When In₃PSb₂ [P-3m1] is calculated with HISS, the N(E) within ~0.4 eV of EF is 0.385 states/eV per atom. We ran hybrid DFT (HSE06) on Co3Ni [P63/mmc] (remark: doubtful: the cells may be in different spin or electronic states, so their differences needn't come from the stated change) and found that its N(E) within ~0.4 eV of EF is 0.401 states/eV per atom, its spin polarisation near the Fermi level is -54.71 % and its highest spin magnetic moment among all atomic sites is 2.069 μB. When a Sn atom occupying a Sb lattice site (Sn_{Sb}) (next to 2 Ga and 2 In) in Ga₄InP₂Sb₃ [Cm] (sublattice concentration 1/9) is calculated with hybrid DFT (HSE06), the N(E) within ~0.4 eV of EF is 0.053 states/eV per atom. When a B atom occupying a C lattice site (B_{C}) (4-fold site) in GeSi₃C₃Sn [Amm2] (sublattice concentration 1/12) is calculated with r2SCAN-L, the N(E) within ~0.4 eV of EF is 0.064 states/eV per atom.